PdB2O4 [I-42d] was studied in r2SCAN (remark: signs depend on the cell's orientation), where its Pockels coefficient (r41) equals 0.09 pm/V and its Pockels coefficient (r63) equals 0.01 pm/V.
Within r2SCAN, In1 Mg2 Nb1 O6 [R3, No. 146] (remark: signs depend on the cell's orientation) is found to have a Pockels coefficient (r33) of 7.67 pm/V, a Pockels coefficient (r51) of 2.30 pm/V, a Pockels coefficient (r22) of -0.85 pm/V, a Pockels coefficient (r11) of -0.42 pm/V, a Pockels coefficient (r13) of 0.24 pm/V and a Pockels coefficient (r41) of -0.14 pm/V.